We ran scalar-relativistic r2SCAN on a neutral Re atom interacting with a neutral Ir atom in vacuum (lowest-energy state found, separate α and β spatial orbitals) and found that its net number of unpaired spins (0.45 Å apart) is 2, its net number of unpaired spins (0.5 Å apart) is 2, its net number of unpaired spins (0.6 Å apart) is 2, its net number of unpaired spins (0.7 Å apart) is 6, its net number of unpaired spins (0.8 Å apart) is 6 and its net number of unpaired spins (0.9 Å apart) is 4.
We ran LC-ωPBE-D3(BJ)/SMD//B3LYP-D4 on cleavage of the B–N bond between B(NH$_{2}$)(OH) and NHB(NH$_{2}$)$_{2}$ by H$_{3}$PO$_{4}$ (aq), cluster model of BN (3 additional explicit H₂O, etchant at 1 mol L⁻¹, alternative pathway (associative) rather than the lowest found) (remark: this method missed its lab check) and found that its Gibbs energy barrier at 25 °C (largest rise from the reactants or any minimum reached first) is 54.3 kJ/mol.
When silver interstitial in amorphous Al$_{3}$O$_{3}$N (charge q = +1, average of all cells) is calculated with r²SCAN (remark: a learned potential made the glass), the Bader charge of Ag (at the transition state of migration) is 0.51 e, the net spin moment (at the transition state of migration) is 0.0 μB, the distance from Ag to its nearest atom (at the transition state of migration) is 2.15 Å and the strain energy of the glass (at the transition state of migration) is 2.47 eV.
When an O atom (bonded to 1 In, 2 Ga and 1 Zn; 3.13 Å from the defect) at an O vacancy holding one H (charge -1; as H on metal; the missing O was bonded to 2 Ga and 1 Zn; nearest metals Ga at 1.5 Å, Ga at 1.5 Å, Zn at 2.0 Å, Zn at 3.8 Å and In at 3.8 Å) in amorphous InGaZnO$_{4}$ (a-InGaZnO$_{4}$) is calculated with r²SCAN (remark: such values missed their lab check; a learned potential made the glass; metals trap two of the electrons, and in HSE06 such forms are almost never as stable as charge +1), the quadrupole coupling C_Q of ¹⁷O is 2.21 MHz and the field-gradient asymmetry η is 0.42.